Calculated properties

double perovskite MnNiTl2O6, start: HSE06 | spin-polarised G₀W₀@HSE06 | margin from the conduction edge up to the lowest empty d level by G0W0 from HSE06 1.23 eV
MnAl3Sb3Se [R3m], start: HSE06 | spin-polarised G₀W₀@HSE06 | margin from the conduction edge up to the lowest empty d level by G0W0 from HSE06 0.90 eV
rhombohedral MoBO3 [R-3c], start: HSE06 | spin-polarised G₀W₀@HSE06 | margin from the conduction edge up to the lowest empty d level by G0W0 from HSE06 0.00 eV